crystal  system  theory  remark  E(0/-1) − EV, with EV of amorphous Si3N4 [eV]
Si dangling bond (backed by three N) with P in place of the Si near the interface of SiO2 on Si3N4 (model 2)  2.3 Å deep in a-Si3N4, measured from interface 1  TASK  one site in one model; a metastable level in HSE06; its depth differs with its charge; the same calculation in HSE06 missed its lab check  2.74